First-principles data

r2SCAN shifted to the HSE06 gap gives NaCoNbSe3 [P21/m] a refractive index in the long-wavelength limit of 3.40, an ε_∞ of 11.5, a refractive index n (λ = 589 nm) of 3.39, a Δn(λ → ∞) of 0.960, an optical anisotropy Δn (589 nm) of 1.520 and an absorption threshold for vertical transitions at α = 1 μm⁻¹ of 1.12 eV.

r2SCAN shifted to the HSE06 gap predicts that CaPd(PO4)2 [P-3] has a refractive index in the long-wavelength limit of 2.14, an ε_∞ of 4.60, a refractive index n (λ = 589 nm) of 2.31, a Δn(λ → ∞) of 0.149, an optical anisotropy Δn (589 nm) of 0.185 and a constringence of 7.9.

r2SCAN+rVV10 shifted to the HSE06 gap predicts that Na2BeGeTe4 [I-4] has a refractive index in the long-wavelength limit of 2.63, an ε_∞ of 6.94, a refractive index n (λ = 589 nm) of 3.07, a Δn(λ → ∞) of 0.127, an optical anisotropy Δn (589 nm) of 0.111 and an absorption threshold for vertical transitions at α = 1 μm⁻¹ of 2.31 eV.

r2SCAN+rVV10 shifted to the HSE06 gap predicts that Cs2CeHo2Se6 [C2/m] has a refractive index in the long-wavelength limit of 2.29, an ε_∞ of 5.24, a refractive index n (λ = 589 nm) of 2.57, a Δn(λ → ∞) of 0.209, an optical anisotropy Δn (589 nm) of 0.423 and an absorption threshold for vertical transitions at α = 1 μm⁻¹ of 2.35 eV.

r2SCAN shifted to the HSE06 gap gives SnLa₂S₅ [Pbam, orthorhombic] a refractive index in the long-wavelength limit of 3.00, an ε_∞ of 8.99, a refractive index n (λ = 589 nm) of 3.03, a Δn(λ → ∞) of 0.135, an optical anisotropy Δn (589 nm) of 0.080 and an absorption threshold for vertical transitions at α = 1 μm⁻¹ of 0.77 eV.

r2SCAN+rVV10 shifted to the HSE06 gap predicts that ordered Rb₂.₅Li₀.₅Sb [P6₃/mmc, hexagonal] has a refractive index in the long-wavelength limit of 2.46, an ε_∞ of 6.07, a refractive index n (λ = 589 nm) of 3.20, a Δn(λ → ∞) of 0.149, an optical anisotropy Δn (589 nm) of 0.684 and an absorption threshold for vertical transitions at α = 1 μm⁻¹ of 1.21 eV.

r2SCAN shifted to the HSE06 gap + SOC predicts that Bi₂SeSI₂ [Pm, monoclinic] has a refractive index in the long-wavelength limit of 3.12, an ε_∞ of 9.74, a refractive index n (λ = 589 nm) of 3.53, a Δn(λ → ∞) of 0.379, an optical anisotropy Δn (589 nm) of 0.333 and an absorption threshold for vertical transitions at α = 1 μm⁻¹ of 1.40 eV.

r2SCAN+U shifted to the HSE06 gap predicts that FeCaO₂Br [C2/m, monoclinic] has a refractive index in the long-wavelength limit of 1.94, an ε_∞ of 3.75, a refractive index n (λ = 589 nm) of 1.99, a Δn(λ → ∞) of 0.101, an optical anisotropy Δn (589 nm) of 0.122 and a constringence of 21.

r2SCAN shifted to the HSE06 gap predicts that Mo₄AlSe₈ [F4̄3m, cubic] has a refractive index in the long-wavelength limit of 3.44, an ε_∞ of 11.9, a refractive index n (λ = 589 nm) of 3.87, an absorption threshold for vertical transitions at α = 1 μm⁻¹ of 0.91 eV, a computed absorption edge offset above E_g of 0.01 eV and an absorption threshold for vertical transitions at α = 10 μm⁻¹ of 1.19 eV.

r2SCAN shifted to the HSE06 gap gives BeKP [C2/m, monoclinic] a refractive index in the long-wavelength limit of 2.33, an ε_∞ of 5.41, a refractive index n (λ = 589 nm) of 2.54, a Δn(λ → ∞) of 0.466, an optical anisotropy Δn (589 nm) of 0.665 and a constringence of 6.9.

r2SCAN+rVV10 shifted to the HSE06 gap predicts that C₁₆H₁₇NSi [P2₁/m, monoclinic] has a refractive index in the long-wavelength limit of 1.85, an ε_∞ of 3.43, a refractive index n (λ = 589 nm) of 1.93, a Δn(λ → ∞) of 0.500, an optical anisotropy Δn (589 nm) of 0.613 and a constringence of 13.

r2SCAN+U shifted to the HSE06 gap gives NbMnCa₂O₆ [P2₁/m, monoclinic] a refractive index in the long-wavelength limit of 2.17, an ε_∞ of 4.70, a refractive index n (λ = 589 nm) of 2.27, a Δn(λ → ∞) of 0.107, an optical anisotropy Δn (589 nm) of 0.178 and an absorption threshold for vertical transitions at α = 1 μm⁻¹ of 2.70 eV.

r2SCAN+U shifted to the HSE06 gap predicts that MnCd₂SrF₈ [I4̄, tetragonal] has a refractive index in the long-wavelength limit of 1.54, an ε_∞ of 2.38, a refractive index n (λ = 589 nm) of 1.55, a Δn(λ → ∞) of 0.001, an optical anisotropy Δn (589 nm) of 0.001 and a constringence of 70.

r2SCAN+U+rVV10 shifted to the HSE06 gap gives MnHgRb₂Cl₆ [Fm3̄m, cubic] a refractive index in the long-wavelength limit of 1.86, an ε_∞ of 3.47, a refractive index n (λ = 589 nm) of 1.94, an absorption threshold for vertical transitions at α = 1 μm⁻¹ of 3.02 eV, a computed absorption edge offset above E_g of 1.29 eV and an absorption threshold for vertical transitions at α = 10 μm⁻¹ of 3.50 eV.

r2SCAN shifted to the HSE06 gap gives Na₂GeOS₂ [Cmc2₁, orthorhombic] a refractive index in the long-wavelength limit of 1.87, an ε_∞ of 3.50, a refractive index n (λ = 589 nm) of 1.92, a Δn(λ → ∞) of 0.199, an optical anisotropy Δn (589 nm) of 0.228 and a constringence of 23.

r2SCAN+U+rVV10 shifted to the HSE06 gap predicts that CrGdCl₆ [C2, monoclinic] has a refractive index in the long-wavelength limit of 1.85, an ε_∞ of 3.41, a refractive index n (λ = 589 nm) of 1.89, a Δn(λ → ∞) of 0.045, an optical anisotropy Δn (589 nm) of 0.050 and a constringence of 28.